First-principles data

Task: estimate the DD-RSH-CAM with spin-orbit coupling result for inverse spinel Mg₂SnO₄ in Imma.
Answer: theoretical energy band gap 6.21 eV

Q: What does DFT-r2SCAN give for CsRh₅S₈ in C2/m?
A: The G is 37 GPa and the Young's modulus of elasticity is 96 GPa.